| Compound | Case | Theory | Remark | NQCC C_Q for ¹⁷O [MHz] |
|---|---|---|---|---|
| amorphous InGaZnO$_4$ quenched at 270 K/ps | O atom (bonded to 1 In and 2 Ga; 3.05 Å from the defect) at an O vacancy holding one H (charge +1; as H on metal; the missing O was bonded to 1 In, 1 Ga and 2 Zn; nearest metals Zn at 1.6 Å, In at 2.2 Å, Zn at 2.6 Å, Ga at 3.1 Å and In at 3.4 Å) | LAK on r²SCAN geometries | such values missed their lab check; a learned potential made the glass; includes a lasting rearrangement of the glass | 4.63 |